Simulation summary

rhenium (Re) in #194, vacancy-assisted chromium migration, on the Re sublattice, in a pair with one Re vacancy | optB86b-vdW on r²SCAN geometries (remark: not checked against measurements) | Em (3D): 1.47 eV | highest transition-state energy among the impurity hops, referenced to the ground-state impurity–vacancy complex: 1.14 eV | solute–vacancy binding energy (positive = attractive): 0.08 eV
Nb4N3 in #139, vacancy-assisted iron migration, on the Nb sublattice, in a pair with one Nb vacancy | r2SCAN (remark: not checked against measurements; activation energies built on it missed their lab check) | in-plane migration barrier, (001) plane: 3.44 eV | upper bound on the 3D migration barrier: 3.73 eV | highest transition-state energy among the impurity hops, referenced to the ground-state impurity–vacancy complex: 1.30 eV
diffusion of the pair of substitutional Sn and a vacancy on Cu sites along the (112)[1-10] symmetric tilt grain boundary in θ-CuAl2 | RPBE (remark: not checked against measurements; the defect's lowest form includes an antisite, and might come apart; a path might leave an antisite behind; a lower path may exist) | [1-10] migration barrier: 1.90 eV | [11-1] migration barrier: 1.90 eV | lowest activation energy for migration along the boundary minus that in the bulk: 0.73 eV | migration barrier in the easiest direction minus the bulk's, plus the segregation energy: 0.13 eV
migration of the complex of substitutional P and a vacancy on Al sites along the Σ3 (112) symmetric tilt grain boundary about [1-10] in CsCl-structured RhAl | r2SCAN (remark: not checked against measurements) | [1-10] migration barrier: 2.29 eV | [11-1] migration barrier: 2.57 eV | lowest activation energy for migration along the boundary minus that in the bulk: -0.14 eV | migration barrier in the easiest direction minus the bulk's, plus the segregation energy: -0.62 eV
ZrB2 in P6/mmm, Ti migration by the interstitial mechanism | RPBE on r²SCAN geometries (remark: not checked against measurements; a lower path may be missing) | in-plane migration barrier, (001) plane: 0.80 eV | Em (3D): 1.00 eV
cobalt disilicide (CoSi2) in #225, interstitial beryllium (Be_i) diffusion | RPBE on r²SCAN geometries (remark: not checked against measurements) | Em (3D): 2.11 eV | highest saddle-point energy along the Be diffusion path relative to bulk Be: 2.76 eV
titanium carbosilicide (Ti3SiC2) in #194, vacancy-assisted calcium migration, on the Si sublattice, in a pair with one Si vacancy | r2SCAN (remark: not checked against measurements; activation energies built on it missed their lab check) | in-plane migration barrier, (001) plane: 0.87 eV | highest transition-state energy among the impurity hops, referenced to the ground-state impurity–vacancy complex: 0.85 eV
zircon-type hafnium(IV) silicate, interstitial aluminum (Al_i) diffusion, path: the lowest for long-range travel, charge +1 | HSE06 (remark: not checked against measurements) | migration barrier: 1.82 eV
nickel monosilicide (NiSi) in #62, vacancy-assisted rhodium migration, solute Rh substituted for Si plus an Si vacancy as the starting pair, whose minimum-energy configuration has Rh on the Ni site, b < a < c | PBEsol on r²SCAN geometries (remark: not checked against measurements; an upper bound; activation energies built on it missed their lab check) | migration barrier Em (∥ [010]): 1.12 eV | upper bound on the 3D migration barrier: 1.67 eV | highest transition-state energy among the impurity hops, referenced to the ground-state impurity–vacancy complex: 0.98 eV
iridium monosilicide (IrSi) in #62, vacancy-assisted silver migration, substitutional on the Ir site, paired with an Ir vacancy, b < a < c setting | r2SCAN (remark: not checked against measurements; an upper bound; activation energies built on it missed their lab check) | migration barrier Em (∥ [010]): 3.29 eV | upper-bound migration barrier for diffusion in the (001) plane: 3.51 eV | upper bound on the 3D migration barrier: 3.53 eV | highest transition-state energy among the impurity hops, referenced to the ground-state impurity–vacancy complex: 2.52 eV
3C-gallium monophosphide, interstitial bromine (Br_i) diffusion, path: the lowest for long-range travel, charge +1 | r2SCAN (remark: not checked against measurements) | migration barrier: 1.03 eV | ΔVm (> 0 if the migration barrier rises under compression): 4.2 Å³ | dE_m/dε for in-plane biaxial strain, (001) plane (ε > 0 in tension, min. over orientations): -82 meV/% | highest slope of migration energy vs. tensile biaxial strain in the (001) plane among hop orientations: 86 meV/% | (∂Em/∂ε)_min over orientations, uniaxial stress along [110], tension positive: -42 meV/% | (∂Em/∂ε)_max over orientations, uniaxial stress along [110], tension positive: 53 meV/%
aluminium (Al) in #225, vacancy-assisted cadmium migration, on the Al sublattice, in a pair with one Al vacancy | r2SCAN (remark: not checked against measurements) | Em (3D): 0.78 eV | highest transition-state energy among the impurity hops, referenced to the ground-state impurity–vacancy complex: 0.40 eV | solute–vacancy binding energy (positive = attractive): 0.18 eV
zinc-blende GaAs in F-43m, Mo migration by the interstitial mechanism, path: the lowest for long-range travel, charge 0 | PBEsol (remark: a change of spin could lower the barrier) | migration barrier: 1.64 eV
tantalum diboride (TaB2) in #191, interstitial tungsten (W_i) diffusion | r2SCAN (remark: not checked against measurements; the ideal crystal is unstable in this method) | in-plane migration barrier, (001) plane: 2.13 eV | upper bound on the 3D migration barrier: 3.60 eV | highest saddle-point energy along the W diffusion path relative to bulk W: 12.38 eV | E_int − E_min, with E_int for the true interstitial and E_min for the lowest-energy form, on a host site: 0.51 eV | migration barrier for purely interstitial diffusion, without occupying a host lattice site: 2.87 eV